Calculated properties

Calculations on CaMnF6 in C2/m with PET-OMat-S+D3(BJ) (machine-learned potential) yield a volume of 16 Å³ per atom.